Compound & Case & Theory & Remark & Result \\
\hline
standard-density a-SiO$_2$ network prepared by the bond-switch technique & reaction Si-O + HBr → Si-Br + H-O of one molecule with one Si-O bond, in the transition-state structure for one 1.62 Å bond of the attacked SiO4 unit, selected for a low-energy TS, the leaving O bridging 2 Si at an angle of 122° & r2SCAN+rVV10 & the glass is a bond-switching model; the attacked bond doesn't fully break & net charge on the attacked Si by Bader partitioning 3.21 e; Bader charge on the leaving O atom -1.56 e; Bader charge q of the Br from the incoming molecule -0.59 e; Bader charge on the transferred H atom 0.58 e \\
methyl-terminated OSG (SiCOH) with Me/Si = 1.0 (Si$_{22}$C$_{22}$O$_{33}$H$_{66}$ cell) & reaction Si-CH3 + HBr → Si-Br + CH4 of one molecule with one Si-CH3 bond, at one 1.84 Å bond picked as typical, with the attacked Si bonded to O at 1.63, O at 1.63, O at 1.63 and C at 1.84 Å, and the leaving C to 3 H and 1 Si at angles of 111°, 111° and 111° to the bond, at the transition state & r2SCAN+rVV10 & the glass is a bond-switching model & net charge on the attacked Si by Bader partitioning 3.15 e; Bader charge on the leaving C atom -0.27 e; Bader charge q of the Br from the incoming molecule -0.70 e; Bader charge on the transferred H atom -0.05 e \\
amorphous-phase MgSiO$_3$ & reaction Si-O + HCl → Si-Cl + H-O of one molecule with one Si-O bond, at one 1.62 Å bond picked for a low product, with the attacked Si bonded to 4 O, and the leaving O to 1 Si and 2 Mg at angles of 93° and 145° to the bond, before the molecule comes & r2SCAN+rVV10 & a learned potential made the glass & net charge on the attacked Si by Bader partitioning 3.22 e; Bader charge on the leaving O atom -1.63 e \\
amorphous SiO$_2$ containing one OH for every six silicon atoms (simulated as Si$_{36}$O$_{75}$H$_6$) & reaction Si-O + HBr → Si-Br + H-O of one molecule with one Si-O bond, IS, molecule beside a single 1.63 Å bond chosen for low E$_{TS}$, 4 O around the attacked Si and 2 Si around the leaving O, whose other bond lies at 136° to this one & r2SCAN+rVV10 & the glass is a bond-switching model & net charge on the attacked Si by Bader partitioning 3.26 e; Bader charge on the leaving O atom -1.61 e; Bader charge q of the Br from the incoming molecule -0.20 e; Bader charge on the transferred H atom 0.23 e \\
hydrogenated amorphous silicon (a-Si:H) containing 10% hydrogen (H$_{12}$Si$_{108}$ supercell) & reaction Si-H + CH3OH → Si-OCH3 + H2 of one molecule with one Si-H bond, at one 1.5 Å bond picked as typical, with the attacked Si bonded to H at 1.50, Si at 2.38, Si at 2.39 and Si at 2.41 Å, and the leaving H to 1 Si, with the molecule beside it, before it reacts & r2SCAN+rVV10 & a learned potential made the glass & net charge on the attacked Si by Bader partitioning 0.59 e; Bader charge on the leaving H atom -0.64 e; Bader charge q of the O from the incoming molecule -1.18 e; Bader charge on the transferred H atom 0.59 e \\
amorphous HfSiO4 & reaction Si-O + H2S → Si-SH + H-O of one molecule with one Si-O bond, at one 1.63 Å bond picked for a low transition state, with the attacked Si bonded to 4 O, and the leaving O to 1 Si and 1 Hf at an angle of 121° to the bond, at the transition state & r2SCAN+rVV10 & a learned potential made the glass; other bonds change too; the highest of 2 saddles & net charge on the attacked Si by Bader partitioning 3.08 e; Bader charge on the leaving O atom -1.30 e; Bader charge q of the S from the incoming molecule -0.70 e; Bader charge on the transferred H atom 0.66 e \\
amorphous-phase Si$_2$N$_2$O & reaction Si-O + CH3OH → Si-OCH3 + H-O of one molecule with one Si-O bond, pre-reactive complex, one typical scissile bond (1.64 Å), attack at Si bearing 1 O and 3 N, leaving-group O attached to 2 Si, angle at O of 114° & r2SCAN+rVV10 & a learned potential made the glass; other bonds change too & net charge on the attacked Si by Bader partitioning 3.15 e; Bader charge on the leaving O atom -1.63 e; Bader charge q of the O from the incoming molecule -1.35 e; Bader charge on the transferred H atom 0.66 e \\
glassy phosphosilicate network of composition Si$_{32}$P$_4$O$_{74}$ with 0.125 P atoms per Si & reaction Si-O + CH3OH → Si-OCH3 + H-O of one molecule with one Si-O bond, product structure from scission of a representative 1.62 Å bond in a 131° Si–O–Si bridge, target Si originally bound to 4 O, departing O to 2 Si & r2SCAN+rVV10 & the glass is a bond-switching model & net charge on the attacked Si by Bader partitioning 3.25 e; Bader charge on the leaving O atom -1.48 e; Bader charge q of the O from the incoming molecule -1.40 e; Bader charge on the transferred H atom 0.67 e \\
amorphous SiOₓ with x = 1.75 (modelled as Si40O70) & reaction Si-Si + HBr → Si-Br + H-Si of one molecule with one Si-Si bond, at one 2.32 Å bond picked for a low transition state, with the attacked Si bonded to 3 O and 1 Si, and the leaving Si to 3 O and 1 Si at angles of 104°, 114° and 115° to the bond, in the product & r2SCAN+rVV10 & the glass is a bond-switching model; other bonds change too & net charge on the attacked Si by Bader partitioning 3.08 e; Bader charge on the leaving Si atom 3.16 e; Bader charge q of the Br from the incoming molecule -0.64 e; Bader charge on the transferred H atom -0.75 e \\
amorphous organosilica (SiCOH) with a quarter of its siloxane linkages replaced by Si-CH$_2$-Si (represented by Si$_{32}$C$_{16}$O$_{48}$H$_{32}$) & reaction Si-C + H2S → Si-SH + H-C of one molecule with one Si-C bond, for a single bond of 1.85 Å chosen as representative, the attacked Si having 2 O and 2 C nearest neighbours and the leaving C having 2 H and 2 Si at 110°, 110° and 111° to the bond, molecule adjacent prior to reaction & r2SCAN+rVV10 & the glass is a bond-switching model & net charge on the attacked Si by Bader partitioning 3.03 e; Bader charge on the leaving C atom -1.45 e; Bader charge q of the S from the incoming molecule 0.04 e; Bader charge on the transferred H atom -0.01 e \\
a-SiC:H with 42 at.% H (modeled as Si$_{40}$C$_{44}$H$_{60}$) & reaction Si-Si + H2S → Si-SH + H-Si of one molecule with one Si-Si bond, transition state, at a typical 2.47 Å Si–Si bond, attacked Si bonded to 3 C and 1 Si, leaving Si to 3 C and 1 Si at 101°, 110° and 119° to the bond & r2SCAN+rVV10 & the glass is a bond-switching model & net charge on the attacked Si by Bader partitioning 2.40 e; Bader charge on the leaving Si atom 2.04 e; Bader charge q of the S from the incoming molecule -0.24 e; Bader charge on the transferred H atom -0.20 e \\
SiN:H (Si-rich, amorphous, H content 13 at.%, model Si$_{52}$N$_{56}$H$_{16}$) & reaction Si-H + HCl → Si-Cl + H2 of one molecule with one Si-H bond, at one 1.5 Å bond picked for a low transition state and for a low product, with the attacked Si bonded to 1 H, 2 N and 1 Si, and the leaving H to 1 Si, before the molecule comes & r2SCAN+rVV10 & the glass is a bond-switching model & net charge on the attacked Si by Bader partitioning 2.15 e; Bader charge on the leaving H atom -0.66 e \\